1. rhodium thermal ALD on Rh(111), metal precursor [RhCl(PF3)2]2, co-reactant H2, doses: 10 Pa for 2 s then 100 Pa for 10 s, with 5 s purges: a mean-field microkinetic model on rev-vdW-DF2 (worse than guessing on published processes) (remark: this model missed its lab check; self-limited growth, with solid Rh2P favoured; not yet steady) net Rh loading per cycle at T = 300 °C 2.9 atoms/nm²